scheelite-type BaMoO4 (I41/a), (001) surface, 9.5 Å film / DFT (r2SCAN) / ionization potential 7.19 eV